{"formula": "orthorhombic PtSi", "sg": "Pnma", "xc": "optB88-vdW", "density of states within about 0.4 eV of the Fermi level [states/eV per atom]": 0.247}
{"formula": "Cu4O4Sc2SeTe3Y2", "sg": "I4mm", "xc": "SevenNet-0 (machine-learned potential)", "remark": "doubtful: the cell and its end members may not have kept one structure", "energy of mixing from YScCu2O2Se2 and YScCu2O2Te2 in the P4mm structure [meV/atom]": 9.970}
{"formula": "Ga5AlP6", "sg": "Pmm2", "xc": "r²SCAN", "lattice constant a [Å]": 3.859, "lattice constant b [Å]": 11.58, "lattice constant c [Å]": 5.452}
{"formula": "(100) BaP4Pd2 surface", "sg": "I4/mmm", "case": "6.8 Å film", "xc": "GGA-PBEsol", "density of states within about 0.2 eV of the Fermi level [states/eV per atom]": 0.211}
{"formula": "F8Ni2SrZn", "sg": "Cmmm", "xc": "PBEsol+DMFT", "largest lasting moment of a d shell in the paramagnet [μB]": 1.940, "largest instantaneous moment of a d shell [μB]": 1.955}
{"formula": "Al2GaIn2P3S3", "sg": "Pmm2", "xc": "PET-MAD-S 1.6 (machine-learned potential)", "formation energy [eV per atom]": -0.7}
{"formula": "Ge6Na", "sg": "Cmcm", "xc": "LDA", "formation energy [eV per atom]": 0.0}
{"formula": "rock-salt BaO", "sg": "Fm-3m", "case": "rubidium incorporated on the barium sublattice, 1 in 27", "xc": "PET-OMat-S (machine-learned potential)", "substitution energy [eV]": 2.6}
{"formula": "Ag2AlCuSc4", "sg": "R-3m", "case": "magnesium incorporated on the silver sublattice, 1 in 8", "xc": "r²SCAN", "density of states within about 0.4 eV of the Fermi level [states/eV per atom]": 0.754}
{"formula": "(001) Sc3Se surface", "sg": "Cmcm", "case": "8.5 Å film", "xc": "r²SCAN", "surface energy [J/m²]": 1.5}
{"formula": "Co4Ni5", "sg": "I4/mmm", "case": "(100) surface, 14.7 Å film", "xc": "GGA-PBEsol", "surface energy [J/m²]": 2.8}
{"formula": "(10-11) Fe2Sb3 surface", "sg": "R-3c", "case": "10.4 Å film", "xc": "SCAN+rVV10", "remark": "doubtful: it includes the strain energy of another functional's geometry", "surface energy [J/m²]": 1.2}